rev-vdW-DF2 run on Ir(CO)₂* fragmentation step giving Ir(CO)* + CO* on an Ir(111) slab finished: d_TS(Ir-C), breaking bond = 2.98 Å, ν_imag of the transition state (magnitude, slab frozen) = 18 cm⁻¹, net Bader charge of the adsorbate at the transition state = -0.13 e, ZPVE correction to the forward barrier height = -0.02 eV
rev-vdW-DF2 run on the reaction Ir(EtCp)(cod)* → Ir(cod)* + (EtCp)* on Si-terminated IrSi(011) (axes b < a < c), cod: 1,5-cyclooctadiene (remark: the barrier may be far too high, as the path may not begin at the reactant's lowest pose; DFT didn't follow the whole path) finished: d_TS(Ir-C), breaking bond = 2.36 Å, ν_imag of the transition state (magnitude, slab frozen) = 60 cm⁻¹, net Bader charge of the adsorbate at the transition state = -0.50 e, ZPVE correction to the forward barrier height = -0.07 eV
rev-vdW-DF2 run on reaction Ir(acac)(CO)* → Ir(acac)* + CO* on Al/Ir-terminated IrAl(110), acac: acetylacetonate (remark: the barrier may be far too high, as the path may not begin at the reactant's lowest pose) finished: d_TS(Ir-C), breaking bond = 2.73 Å, ν_imag of the transition state (magnitude, slab frozen) = 42 cm⁻¹, net Bader charge of the adsorbate at the transition state = -1.14 e, ZPVE correction to the forward barrier height = 0.03 eV